Q: What does r2SCAN ΔSCF on r2SCAN+rVV10 geometries give for a C atom (in C2H6N; bonded to 3 H and N; 4.6 Å above the adsorbate-free surface's top heavy atom; one of 2 alike) of reacted Sn(NMe2)4 (split into C7H21N3Sn (with CH3 from the slab, with no bond to the surface) and C2H6N (on Si)) on (101) surface of α-cristobalite SiO₂ with Si-CH₃ groups at a coverage of 4.9 nm⁻² (areal coverage of 0.61 per square nanometer) (remark: not checked against measurements; other products may be lower)?
A: The C 1s binding energy shift with respect to C bound to 3 H and one N in gas-phase TDMASn is -0.02 eV, the initial-state contribution to the C 1s core-level shift relative to C bonded to 3 H and N in gas-phase Sn(NMe2)4 is 0.48 eV and the final-state (screening) part of the C 1s shift (relative to C bonded to 3 H and N in gaseous Sn(NMe2)4) is -0.50 eV.

Q: What does r2SCAN+rVV10 give for the reaction Hf* + 4 Cl* + 2 H2(g) → Hf vacancy + HfH2Cl2(g) + 2 HCl(g) at a top Hf atom (originally bonded to 4 O and 3 Cl) on chlorinated m-HfO₂(1̄11) with 9.2 Cl/nm² (1.31 nm² slab cell) (remark: this method missed its lab check on which materials etch; includes the strain of a crowded layer; may include a rearrangement of the surface)?
A: The ΔE_rxn per atom removed (overall reaction) is 5.75 eV.

Task: estimate the rev-vdW-DF2 result for the reaction Ru(tmm)* → Ru* + tmm* on Ru(10-15) (tmm: trimethylenemethane) (remark: the saddle is mainly another motion than the bond's breaking).
Answer: length of the breaking Ru-C bond in the transition state 2.81 angstrom, ν_imag of the transition state (magnitude, slab frozen) 107 1/cm, net adsorbate charge at the transition state from Bader analysis -0.48 e and zero-point energy correction to the forward activation energy -0.01 eV

Q: What does r2SCAN + Landauer transport give for the O-decorated Σ19 (116)/[11̄0] STGB in BCC Mo (interstitial site, solute coverage 3.27 atoms/nm²) (remark: this method missed its lab check on pure metals' clean boundaries; may not be converged)?
A: The solute-induced increase in specific grain boundary resistance is 0.181 fΩ m², the resistance-area product is 1.03 fΩ m², the mean electron reflectivity is 56.1 % and the ballistic Landauer conductance per unit area is 0.5441 ×10¹⁵ S/m².

Q: What does r2SCAN-D4//ωB97X-D3(BJ) give for the gas-phase dissociative ionization e⁻ + AsHEt → AsEt + H⁺ + 2 e⁻ (remark: not checked against measurements)?
A: The reaction threshold energy from thermochemistry at 0 K is 16.50 eV.

Q: What does PBE0-D3(BJ)/SMD//B3LYP-D4 give for the aqueous cleavage of the Si-H bond of Si-H at a corner of a ten-atom cage cut from silicon and capped with H, as on a (111) face (a cluster model of silicon) by OH⁻ (3 additional explicit water molecules, 1 M etchant, associative mechanism) (remark: this method missed its lab check)?
A: The ΔG_RC relative to isolated reactants (T = 25 °C) is 30.3 kJ/mol, the free energy of the Si–O bond-forming transition state TS1 relative to the isolated reactants at 25 °C is 65.0 kJ/mol, the relative Gibbs energy of the intermediate adduct (25 °C, separated reactants taken as zero) is 35.3 kJ/mol, the ΔG‡ of TS2 measured from the separated reactants at 25 °C (Si–H scission and 2 H transfers) is 93.0 kJ/mol and the relative free energy of the product complex (PC) at 25 °C, with the sum of the isolated reactants set to zero is -48.6 kJ/mol.

Task: estimate the transition-state theory on rev-vdW-DF2//r2SCAN+rVV10 result for the reaction MoCl5 → MoCl4* + Cl* at a full inhibitor layer of hexanethiol (bound by HexSH + OH* → C6H13S* + H2O; 4.5 per nm²) on OH-terminated amorphous Al₂O₃ (7.2 OH nm⁻²) (in-plane cell area 1.11 nm², pressure of the gas 10 Pa) (remark: not checked against measurements; a higher saddle may lie on the way; a surface atom is drawn up, over an unknown barrier; an unconfirmed saddle; one patch of a glass that a learned potential made; the slab has a lower form; with estimated vibrations).
Answer: log10[k(400 °C)/s⁻¹] for the adsorbed precursor state reacting -3.1

Task: estimate the HSE06 result for a substitutional P impurity at the S site in sphalerite (zinc(II) sulfide) (global-minimum configuration found for each charge state) (remark: not checked against measurements).
Answer: min eig(P_ij), elastic dipole tensor, q = +1, E_F − E_VBM = 0 (positive for expansion) 3.5 eV, intermediate principal value of the force dipole tensor (elastic dipole, positive for dilation of the crystal) in the +1 charge state, E_F at the valence band top 9.9 eV and P_max(q = +1, E_F = E_VBM), largest eigenvalue of the elastic dipole tensor (positive = expansion) 12.6 eV